Simulation summary

We ran r2SCAN+rVV10 on AgAlSnTe4 (I-4, no. 82) and found that its average volume per atom is 32.9 Å³ per atom.